Calculated properties

* KSn3As3 (Pnma): r2SCAN+rVV10 EFG tensor eigenvalue Vzz for K -0.84 ×10²¹ V/m², K-site field-gradient asymmetry parameter 0.75, K quadrupolar coupling magnitude 1.23 MHz, highest nuclear quadrupole resonance frequency of potassium 0.668 MHz
* CaC2O4N4H6 (#14): r2SCAN+rVV10 electron density-of-states effective mass 1.3 m_0, effective density of states at the conduction band edge at 300 K 3.5e+19 cm^-3, energy separation between the two lowest conduction bands 0.19 eV, effective mass (holes) 5.0 m_0, density of states effective mass of holes 4.3 m_0, effective valence band density of states (300 K) 2.3e+20 cm^-3
* YMgAl4 intermetallic (#71): r²SCAN shear modulus μ 55.1 GPa, Young's modulus (Y) 130 GPa, lateral contraction ratio ν 0.18, ρ 3.08 g/cc, bulk modulus of elasticity 65.9 GPa, universal elastic anisotropy index 0.31; vs measured: YMgAl4 (MgZn2 type, P63/mmc): density 3.48 g/cm³ (X-ray density, X-ray diffraction)
* magnesium aluminum boride (Mg2AlB6) (#55): r²SCAN σ_abs/V for a small spherical nanoparticle in water at λ = 400–700 nm 31 μm²/μm³, σ_abs/V for a small spherical nanoparticle in water at λ = 700–1350 nm 5.4 μm²/μm³
* thallium magnesium neptunium oxide (Tl2MgNp3O12) (#12): r²SCAN electron effective mass along b 23 m_0
* RbDyC2O6 (#15): r²SCAN dNN(C–O) 1.26 Å, dNN(Dy–O) 2.29 Å, dNN(Rb–O) 2.85 Å
* SrLaAuTeSe2 (Cmcm): r2SCAN+rVV10 VB1–VB2 splitting 0.13 eV
* PdAu6Zn8 (R-3): r²SCAN volume per atom 17.3 Å^3/atom
* BaMgIrIn2 intermetallic (#123), Mössbauer signal from 193Ir nuclei: r²SCAN Ir isomer shift relative to Ir metal -0.10 mm/s
* YMg4 intermetallic (#87): r²SCAN average QTAIM charge of Y 0.88 e, average QTAIM charge of Mg -0.22 e
* ZnLi2GeSe4 (#7): r²SCAN C44 19.7 GPa, C55 18.4 GPa, C66 14.2 GPa, C15 0.1 GPa, C25 -0.3 GPa, C35 0.8 GPa
* Fe3Co4 (Cm): r²SCAN DOS at the Fermi level 0.64 per eV per atom
* magnesium niobium oxide (Mg2Nb2O7) (#12): r²SCAN Nb quadrupolar coupling magnitude 27.0 MHz, highest nuclear quadrupole resonance frequency of niobium 4.13 MHz
* strontium gallium sulfide (Sr2Ga2S5) (#61): r²SCAN C11 70.1 GPa, C12 31.8 GPa, C13 30.4 GPa, C22 72.2 GPa, C23 21.4 GPa, C33 88.3 GPa
* MnV2O10P2 (#14): r2SCAN+U EFG tensor eigenvalue Vzz for Mn -3.16 ×10²¹ V/m², Mn-site field-gradient asymmetry parameter 0.25, Mn quadrupolar coupling magnitude 25.2 MHz, highest nuclear quadrupole resonance frequency of manganese 7.46 MHz, EFG tensor eigenvalue Vzz for V 6.93 ×10²¹ V/m², V-site field-gradient asymmetry parameter 0.26
* La5B2O2N4 (C2/m): r²SCAN bulk modulus K 136 GPa